| crystal | space group | system | functional | remark | result |
|---|---|---|---|---|---|
| bcc Mo(211) with a flat, clean surface | - | primitive surface cell | r²SCAN + Boltzmann transport | this method missed its lab check | fraction of drift momentum lost in surface scattering, 1 - p (0 if specular) 0.380; surface-scattering contribution to the resistivity–thickness product per surface, thick-film limit, averaged over current directions 4.36 μΩ cm nm; surface-scattering contribution to the resistivity–thickness product per surface, thick-film limit, current along [1-1-1] 3.50 μΩ cm nm; surface-scattering contribution to the resistivity–thickness product per surface, thick-film limit, current along [01-1] 5.22 μΩ cm nm; fraction of drift momentum lost in electron scattering, 1 - p, before relaxation (0 if specular) 0.418; Δρ·d per surface, thick-film limit, p = 0 11.47 μΩ cm nm |
| (102) twinning interface in monoclinic HfO2 | - | - | DFT-HSE06 | not checked against measurements | work of separation 1.94 J/m^2 |
| BPSG (Si28B6P4O75 model, Si:B:P = 14:3:2) | - | reaction Si-O + H2O → Si-OH + H-O of one molecule with one Si-O bond, at one 1.65 Å bond selected for low product energy, attacked Si coordinated by 4 O, leaving O by 1 P and 1 Si, Si–O–P angle 137° | PBE0-D3(BJ) on r²SCAN+rVV10 geometries | barely checked against measurements; the glass is a bond-switching model; probably about 0.2 eV too low, to judge by coupled cluster on molecules | barrier height ΔE‡ relative to the infinitely separated molecule and glass 0.69 eV; E_act with respect to the molecule's most favorable state next to the bond 0.61 eV |
| N(CH3)3 transfer from adsorbed AlH3(N(CH3)3) to the Ru(0001) surface (leaving adsorbed AlH3) | - | - | rev-vdW-DF2 | this method puts whole depositions too far uphill | reaction energy relative to isolated adsorbed species, without coadsorbate interactions 0.56 eV |
| H-Si(111) surface with each top Si atom singly terminated | - | etch step (*Si)GeH(OH)2 → *Si(OH) + GeH(OH)(g) (GeH(OH) leaving), cell area 1.15 nm² | HSE06-D3(BJ)//r²SCAN+rVV10 with a ωB97M-V cluster correction | r2SCAN+rVV10 missed its lab check on barriers | Ea 1.22 eV; largest forward energy span between any two states of the reaction profile, including desorption 1.22 eV |
| electron-attachment-induced fragmentation of vapor-phase TiH2Cl2 into TiHCl2⁻ and neutral H | - | - | r²SCAN-D4//ωB97X-D3(BJ) | not checked against measurements | thermochemical reaction threshold ΔE(0 K) 0.66 eV |
| Au | Fm-3m | unsupported Ø 1.32 nm nanowire with [100] axial orientation, made, periodic cell of 32 atoms, current parallel to the wire, at 300 K | PBEsol + non-self-consistent spin-orbit coupling on rescaled r²SCAN geometries | not checked against measurements | ballistic conductance Gb 13.0 G₀; ballistic Landauer conductance per cross-sectional area G/A 0.754 ×10¹⁵ S/m²; specific ballistic conductance (G/A) divided by its bulk value 0.853; ratio of electrical conductivity to that of the bulk for a common constant relaxation time 0.659 |
| Si2W | I4/mmm | C11b structure, equibiaxial tension in the (001) plane, out-of-plane stress relaxed | DFT-r2SCAN | not checked against measurements; in r2SCAN an instability sets in before the peak | first-peak true stress of the perfect crystal in biaxial tension 38.6 GPa; nominal equibiaxial strain at the stress maximum 16 %; ideal strength normalized by the biaxial modulus 0.072 |
| gaseous SeMeF | - | - | PBE0-D3(BJ) | - | magnitude of the dipole moment 2.47 D; HOMO energy level -6.56 eV; calculated frontier orbital energy gap 4.91 eV; zero-point vibrational energy 102.1 kJ mol⁻¹; standard entropy S° at 298 K 292 J/(mol K); calculated harmonic wavenumber of the strongest IR absorption band 666 cm^-1 |
| methylated amorphous SiO2 with 2.8 Si-CH3/nm² and 1.4 OH/nm² (model of SiOCH) | - | reaction O-H* + Ru(EtCp)(NC4H4) → O-Ru(EtCp)* + pyrrole (Ru(EtCp)(NC4H4) = (ethylcyclopentadienyl)(pyrrolyl)ruthenium) at a full inhibitor layer of (dimethylamino)trimethylsilane (bound by SiMe3(NMe2) + H* → SiC3H9* + C2H7N; 0.7 per nm²), 1.45 nm² surface unit cell, gas-phase pressure of 10 Pa | transition-state theory on ωB97M-V//r²SCAN+rVV10 | not checked against measurements; from a constrained structure, not a true saddle; one patch of a glass that a learned potential made; the slab may have a lower form; the true top may be higher; with estimated vibrations | log₁₀ of the net reaction rate per surface site (s⁻¹) at 150 °C, side reactions ignored -14.5; log₁₀ of the net reaction rate per surface site (s⁻¹) at 250 °C, side reactions ignored -11.1; log₁₀ of the net reaction rate per surface site (s⁻¹) at 350 °C, side reactions ignored -8.8 |
| amorphous InGaZnO4 (cooled at 270 K/ps) | - | 96 O atoms, defect-free, quenched sample 6 | DFT-r2SCAN | not checked against measurements; a learned potential made the glass | one-sigma scatter of initial-state 1s BE shifts among O atoms 0.36 eV; minimum initial-state ΔBE(O 1s) referenced to the average BE -0.98 eV; maximum initial-state O 1s binding-energy shift relative to the mean over these atoms 0.85 eV |
| adsorbed MoO2I2 on silicon-terminated MoSi2(10-11) (hexagonal polymorph) | - | - | detailed balance with unit sticking on RPBE//rev-vdW-DF2 | the same calculation in rev-vdW-DF2 missed its lab check on binding energies | base-10 logarithm of the desorption rate constant in s⁻¹ at 200 °C 1.4; base-10 logarithm of the desorption rate constant in s⁻¹ at 300 °C 4.4; base-10 logarithm of the desorption rate constant in s⁻¹ at 400 °C 6.4 |